Computed values

- La in place of Co at the interface of CoSi2(110) on Si(110), 0.8×10¹⁴ per cm²: r2SCAN (remark: another sort of site lies lower; the contact is strongly strained; an idealized interface; this method failed its lab check) segregation energy from bulk CoSi2 -2.02 eV
- In_Ge or In_Si at the Si0.5Ge0.5/Ge(001) heterointerface, 1.55 × 10¹⁴ atoms per square centimeter: HSE06 (remark: the alloy is an ordered stand-in) segregation energy from bulk Ge 0.02 eV, segregation energy from bulk Si0.5Ge0.5 -0.22 eV, partitioning energy (bulk Si0.5Ge0.5 minus bulk Ge) 0.24 eV
- Pt/GaAs junction, Pt(001) on GaAs(001), with C_As at the interface, 1.56 × 10¹⁴ atoms per square centimeter: HSE06 (remark: an idealized interface; the same calculation in r2SCAN failed its lab check on Si and Ge) segregation energy from bulk GaAs -0.89 eV
- S_Ge or S_Si at the Si0.5Ge0.5/Ge(001) heterointerface, 1.55 × 10¹⁴ atoms per square centimeter: HSE06 (remark: the alloy is an ordered stand-in) segregation energy from bulk Ge -0.24 eV, segregation energy from bulk Si0.5Ge0.5 0.03 eV, partitioning energy (bulk Si0.5Ge0.5 minus bulk Ge) -0.27 eV